## GeInTe₃ [P-31m]
vdW-DF-cx results
atomic volume: 31.5 Å³ per atom

## GeN₂OSi [Pmm2], neutral antisite silicon on the germanium sublattice (SiGe), 40-atom cell, from the pure elements
HSE06 results
E_f: -2.87 eV